Computed values

compound & case & theory & remark & ΔE$_B$(Zn 2p) with respect to the pristine-film Zn average [eV] \\
\hline
amorphous InGaZnO4 of low density (5.24 g/cm³) & Zn atom (neighbours O at 1.87, 1.90 and 1.94 Å; nearest metal Ga at 3.12 Å; 3.5 Å from the defect) at interstitial H (charge +1; as a hydroxyl; nearest metals Zn at 2.5 Å, In at 2.7 Å, Ga at 3.2 Å, Ga at 3.4 Å and Zn at 3.5 Å) & HSE06 ΔSCF on r²SCAN geometries & not checked against measurements; a learned potential made the glass; without the cell's charged background, about 0.2 eV higher per unit of positive charge & 1.08 \\